Calculated properties

With HSE06 on r2SCAN geometries, we obtain for an O atom (bonded to 2 In and 1 Ga; 3.34 Å from the defect) at interstitial H (charge +1; as a hydroxyl; nearest metals In at 2.5 Å, In at 2.5 Å, In at 2.7 Å, Ga at 2.7 Å and Ga at 2.7 Å) in In-Ga-O in the amorphous phase (In:Ga at. ratio 1:2) (remark: such values missed their lab check; a learned potential made the glass) a ¹⁷O C_Q of 5.72 MHz.
With DFT-PBEsol, we obtain for Ni (Fm-3m) (in tension along [111], other stresses relaxed) (remark: past the first instability in PBEsol) a min. Ni-Ni distance at max. stress (neighbors defined at zero strain) of 2.38 Å and a longest Ni–Ni bond length at peak stress (bonds as defined in the unstrained crystal) of 2.85 Å.
Calculations on zb-GaN:Be,Hf with Be on 8.33% and Hf on 8.33% of cation sites (stress-free, one quasi-random Ga40Be4Hf4N48 cell) with HSE06 on r2SCAN+rVV10 geometries (remark: not checked against measurements) yield a valence-band-edge shift from the wurtzite phase, referenced to the anions of -0.13 eV and a shift of the conduction band minimum from its wurtzite-phase value, referenced to the anions of -0.16 eV.
Calculations on XeF2 adsorbed on bare β-Si3N4(0001) (coverage 0.67 per nm², reacted: split into Xe (on Si) and 2 × F (on Si), 2 Xe-F bonds opened) with r2SCAN+rVV10 (remark: the surface is metastable, as it has a lower form) yield a Bader net charge of the original adsorbate of -1.63 e, a ΔE_vac on adsorption of -0.09 eV and a magnitude of the net Hirshfeld spin moment on the adsorbate of 0.00 Bohr magnetons.
With DFT-r2SCAN, we obtain for a pair made of Ca at the Hf position and Li at an interstitial site in monoclinic hafnium oxide (in its lowest form at each charge) (remark: not checked against measurements) a P_min (q = -1, EF at VBM), lowest principal value of the elastic dipole tensor Pij (P > 0 for expansion) of 6.4 eV, an intermediate principal value of the elastic dipole tensor (positive = expansive) for charge state -1, Fermi level at the VBM of 9.3 eV and a highest principal component of the elastic dipole tensor, P_max (charge state -1, Fermi level at the valence band maximum, positive for expansion of the host) of 17.5 eV.
Calculations on Co at the Al position in α-alumina (net spin 3 μB at charge -1 and 2 μB at charge -2) with DD-r2SCAN (remark: such values missed their lab check) yield a free-to-bound emission linewidth at 0 K (hole capture in charge state -2) of 0.75 eV.
With PBEsol on HSE06 geometries, we obtain for Sc at the Zr position in monoclinic zirconia (charge +1, spin 1, about C1 symmetry, nucleus: Sc with 7 O at 2.10 to 2.22 Å, part of the defect, 2.16 Å from the atom with the most spin) (remark: transition-metal guests' couplings missed their lab check; a lower, rearranged state exists) a ⁴⁵Sc isotropic hfc constant of -9.57 MHz and an anisotropic hyperfine constant b of ⁴⁵Sc (A∥ = a + 2b) of 0.46 MHz.
With DD-PBE0 on HSE06 geometries, we obtain for Se at the O position in β-gallium oxide (charge +1, spin 1/2, on the O site with 3 Ga at a mean 1.91 Å, about C1 symmetry, nucleus: Se with 3 Ga at 2.32 to 2.51 Å and 1 O at 2.56 Å, part of the defect and with the most spin) (remark: this charge is never the stable one; the isotropic part lacks core polarization) a ⁷⁷Se isotropic hyperfine constant a_iso of 278 MHz and a ⁷⁷Se anisotropic HFCC A_dip (A∥ = A_iso + 2A_dip) of 319 MHz.
Calculations on the band of the Si-Si stretch of SiH2 bonded to two Si (mixed with the Si-Si stretch of SiH3 bonded to Si; one mode per cell) at the reacting site before the step Si2H5* → SiH* + SiH4(g) (at two bonded surface atoms (Si-Si2H5 and Si-H)) on H-terminated Si(110) (apart from the reaction site) (1.3 nm² cell) with DFT-PBEsol (remark: less sure, as it couples to atoms that were held) yield a harmonic vibrational frequency of 449 cm-1.
With DFT-r2SCAN, we obtain for one added atom of antimony in TiAlN2 (I4_1/amd, tetragonal) (an ordered alloy, having taken the site of one N, which it pushed off) a Sb Bader charge of -1.54 e, a Sb magnetic moment of 0 Bohr magnetons, a V_rel of 35.4 Å3, a d_min(Sb-Al) of 2.34 Å, a d_min(Sb-Ti) of 2.38 Å and a d_min(Sb-N) of 2.88 Å.
With RPBE//r2SCAN+rVV10, we obtain for the reaction Ga(C2H5)3(g) → Ga(C2H5)2* + C2H5* (dissociative adsorption; Ga(C2H5)2 goes to the As atom and C2H5 to the Ga atom) at two bonded surface atoms (bare Ga and bare As) on GaAs(110) clean surface (1.35 nm² cell) (remark: not checked against measurements) an E_ads before reaction (negative = bound) of 0.24 eV and a reaction energy from separated reactants to product of -0.14 eV.
Calculations on vacancy-assisted Rh migration in RuTi (Pm-3m, cubic) (on Ru's site, paired with a vacancy of Ru) with optB86b-vdW on r2SCAN geometries (remark: not checked against measurements; an upper bound; activation energies built on it missed their lab check) yield a migration energy for three-dimensional diffusion of 4.05 eV and an energy of the highest solute–vacancy exchange transition state above the lowest-energy solute–vacancy pair of 3.86 eV.
Calculations on the gas-phase dissociative ionization e⁻ + ScEt2(NH2) → ScEt(NH2)⁺ (rearranged) + C2H5 + 2 e⁻ with B2GP-PLYP-D3(BJ)//ωB97X-D3(BJ) (remark: not checked against measurements) yield a thermochemical threshold Eth(0 K) of 8.36 eV.
Calculations on (CH3)2NNH2* → CH3N(CH2)NH2* + H* on Ru(0001) precovered with 1.3 dmpd nm⁻² (1.59 nm² cell, dmpd: 2,4-dimethylpentadienyl) with r2SCAN+rVV10//rev-vdW-DF2 (remark: the same calculation in rev-vdW-DF2 missed its lab check on clean surfaces' barriers; the clean surface's cell may differ in width) yield a transition-state destabilization relative to the clean surface, both energies referenced to the gas (positive = less stable) of 0.45 eV.
Calculations on a pair made of B at the C position and B at the Si position in 3C-silicon carbide (F-43m, cubic) (3C polytype, charge -1, spin 1/2, about C3v symmetry, nucleus: C with 4 Si at 1.88 to 1.90 Å, 6.09 Å from the atom with the most spin, mean of 3 alike) with PBEsol on HSE06 geometries yield a ¹³C isotropic hyperfine parameter a_iso of 6.56 MHz, an axial component b of the carbon-13 hyperfine tensor (A∥ = a + 2b) of 1.35 MHz and a spin-up minus spin-down electron count in the atom's Voronoi cell of 0.013 electrons.
With optB86b-vdW on r2SCAN geometries, we obtain for La migration by the vacancy mechanism in MoSi2 (I4/mmm) (on Si's site, paired with a vacancy of Si) (remark: the same calculation in r2SCAN missed its lab check; may not be converged with the cell's size) an extrinsic diffusion activation energy (fixed vacancy concentration) of -0.45 eV.
With DFT-PBEsol, we obtain for the band of the antisymmetric deformation of CH3 bonded to N (the higher in wavenumber of 2 such; 3 modes per cell) at the reacting site after the step Si-H* + Hf(NEtMe)4 → Si-Hf(NEtMe)3* + HNEtMe on Si0.5Ge0.5(100)-(2×1), with one H on each dimer atom (1.2 nm² cell) (remark: not checked against measurements; one random arrangement of the alloy; the product may have lower forms) an infrared intensity I⊥ (per cell, field perpendicular to the surface plane) of 12 km/mol.
With DFT-r2SCAN, we obtain for a Ga atom (bonded to 4 O; 3.95 Å from the defect) at an O vacancy (charge 0; the missing O was bonded to 3 Ga; nearest metals Ga at 1.4 Å, Ga at 1.6 Å, Ga at 2.0 Å, Ga at 2.8 Å and Zn at 3.1 Å) in amorphous Ga-Zn oxide (Ga:Zn = 5:1) (remark: such values missed their lab check; a learned potential made the glass) a C_Q(⁷¹Ga) of 12.7 MHz and a η (EFG) of 0.63.
With r2SCAN+rVV10, we obtain for a neutral P atom on As's site in InAs(001)-β2(2×4), clean (2.96 nm² cell) an average bond length between P in the outermost atomic layer and its host neighbors of 2.49 Å, a mean length of the P atom's bonds to the host (in the third atomic layer (a fourfold site)) of 2.55 Å, a mean length of the P atom's bonds to the host (in the third atomic layer (a threefold site next to one anion)) of 2.50 Å, a d̄_P-host, fifth atomic layer of 2.55 Å and a mean length of the P atom's bonds to the host (in the seventh atomic layer) of 2.57 Å.
Calculations on gaseous ZrOCl (name: chlorooxozirconium) with G0W0@ωB97X-D3(BJ)//ωB97X-D3(BJ) (remark: not checked against measurements) yield a binding energy of the occupied level numbered 7 from the HOMO, degenerate sets counted once of 12.6 eV, a binding energy of the occupied level numbered 8 from the HOMO, degenerate sets counted once of 23.9 eV, a binding energy of the occupied level numbered 9 from the HOMO, degenerate sets counted once of 26.1 eV, a binding energy of the occupied level numbered 10 from the HOMO, degenerate sets counted once of 37.4 eV and a binding energy of the occupied level numbered 11 from the HOMO, degenerate sets counted once of 38.2 eV.
Calculations on (CH3)2NNH2* → CH3N(CH2)NH2* + H* on Cp-precovered Mo(110) (2.3 Cp/nm²) (1.75 nm² cell) with harmonic transition-state theory on optB88-vdW//rev-vdW-DF2 (remark: the same calculation in rev-vdW-DF2 missed its lab check on clean surfaces' barriers; may be too fast, as any rise to the separated fragments isn't counted) yield a log10 of the forward rate constant in s⁻¹ at 200 °C of 7.9, a log10 of the forward rate constant in s⁻¹ at 300 °C of 8.7 and a log10 of the forward rate constant in s⁻¹ at 400 °C of 9.3.
With RPBE//rev-vdW-DF2, we obtain for *HfH(NH2) → *Hf(NH2) + *H on the Hf/N-terminated HfN(100) facet an activation barrier relative to the adsorbed reactant of 1.27 eV.
With RPBE//r2SCAN+rVV10, we obtain for the reaction HCl(g) → HCl(surface, split or whole) on initially bare diamond(100), with symmetric dimers (2×1), after adsorbing 1.0 HCl per nm² (1.01 nm² cell) (remark: r2SCAN+rVV10 missed its lab check on metals; r2SCAN+rVV10's magnetism here may be an artefact) a mean reaction energy between zero coverage and this coverage of -2.71 eV.
With HSE06 on r2SCAN geometries, we obtain for an O atom (bonded to 3 In; 3.08 Å from the defect) at an O vacancy holding two H (charge +2; as one H on metal and a hydroxyl; the missing O was bonded to 3 In and 1 Zn; nearest metals Zn at 1.9 Å, In at 2.1 Å, In at 2.2 Å, Ga at 3.7 Å and In at 3.8 Å) in amorphous indium gallium zinc oxide with an atomic ratio of In:Ga:Zn = 2:1:2 (remark: such values missed their lab check; a learned potential made the glass; the sign means little, as η is near 1) a ¹⁷O C_Q of -3.82 MHz.
Calculations on a substrate-free HfO2 film with a thickness of 6 cation layers, cut parallel to the (111) plane of the polar Pca21 crystal (polar axis c, with 1 × (OH⁻ added on the positive face and H⁺ added on the negative face), doped with 2 Al for Hf and 1 O vacancy per 45 Å² cell, dopants in the middle layers) with PBEsol on r2SCAN+rVV10 geometries (remark: not checked against measurements; the doped film is only metastable) yield an energy to dissolve Al from α-alumina, with the displaced host cations forming monoclinic HfO2 of 1.296 eV per Al.
With DFT-HSE06, we obtain for a pair made of Fe at the Ga position and Li at the Ga position in wurtzite gallium nitride (P6_3mc, hexagonal) (charge 0, spin 5/2, about C1 symmetry, nucleus: Ga with 4 N at 1.93 to 1.95 Å, 5.54 Å from the atom with the most spin) (remark: the ground state is unsure; may be spin-contaminated) a nuclear quadrupole coupling constant (NQCC) of gallium-69 of 14.1 MHz, a quadrupole asymmetry parameter of 0.28, a spin-up minus spin-down electron count in the atom's Voronoi cell of -0.006 electrons, a s contribution to the site's PAW-sphere spin magnetisation of -0.006 electrons, a l = 1 component of the spin population in the atom's PAW sphere of -0.011 electrons and a d-projected spin magnetization within the atom's PAW sphere of 0.009 electrons.
Calculations on the reaction Si-N + H2S → Si-SH + H-N of one molecule with one Si-N bond in amorphous SiOCN (hydrogen content 11 at.%, cell composition Si40O40N18C10H14) (at one 1.74 Å bond picked for a low transition state, with the attacked Si bonded to 1 O, 1 N and 2 C, and the leaving N to 1 H and 2 Si at angles of 113° and 121° to the bond) with rev-vdW-DF2 on r2SCAN+rVV10 geometries (remark: not checked against measurements; the glass is a bond-switching model) yield an energy of the molecular precursor state relative to the gas-phase molecule plus the empty glass of -0.38 eV.
With r2SCAN on r2SCAN+rVV10 geometries, we obtain for a surface O atom (bonded to Si, and to Sb of the adsorbate; 0.3 Å below the adsorbate-free surface's top heavy atom) beside the adsorbed product of the step O-Sb(NMe2)2* + H → O-Sb(NMe2)* + HNMe2 (earlier: Sb(NMe2)3 binds at O-H and loses NMe2 as HNMe2) on α-cristobalite SiO2(101) with 4.9 single silanols per nm² (coverage 0.61 per nm²) (remark: the product may have lower forms) a ground-state Bader charge of O of -1.48 e.
With ωB97M(2) with measured sublimation enthalpies and rev-vdW-DF2's formation energy of the solid, we obtain for the reaction Ti(N(CH3)2)3Cp(g) + SiCl4(g) + 8 H2(g) → TiSi(s) + 3 HCN(g) + 8 CH4(g) + 4 HCl(g) (remark: the same calculation in ωB97M-V missed its lab check) a heat of reaction at 298 K (ΔH) of 0.56 eV.
With r2SCAN-D4/SMD//B3LYP-D4 with 12 explicit outer waters, we obtain for the aqueous equilibrium [ReO3(OH)(H2O)] + C4H6O6 ⇌ [ReO3(C4H5O6)(H2O)] + H2O (ligand, in any protonation state: L-tartrate) (remark: not checked against measurements, and ωB97M-V/SMD's mean absolute error on binding constants is 2.5 log units; a species may have a lower form) a base-10 logarithm of the equilibrium constant at 25 °C of 4.8.
With PBE0-D3(BJ)//ωB97X-D3(BJ), we obtain for the gas-phase protolysis SiH(N(CH3)2)(OH)2 + H2O → Si(N(CH3)2)(OH)3 + H2 (remark: the same calculation in ωB97M-V missed its lab check on activation energies) an enthalpy barrier at 298 K with respect to the free reactants on the singlet potential energy surface of 112.0 kJ/mol.
With r2SCAN-D4/SMD//B3LYP-D4, we obtain for the aqueous reaction Si(NH2)F2-NHSiH3 + HF + H3PO4 (Si–N cleavage, silicon nitride cluster model) (3 further explicit waters, etchant at 1 mol/L, its parts already together, associative path) (remark: this method missed its lab check; the change with temperature is unreliable; probably overstates the barrier, as another protonated group would leave first; ωB97M-V's Si-N barriers are far below those from measured etch rates) a decadic logarithm of the Eyring–Polanyi rate per bond in s⁻¹ at 80 °C with the pre-formed etchant complex at 1 mol dm⁻³ of 0.9 and a decadic logarithm of the Eyring–Polanyi rate per bond in s⁻¹ at 160 °C with the pre-formed etchant complex at 1 mol dm⁻³ of 3.2.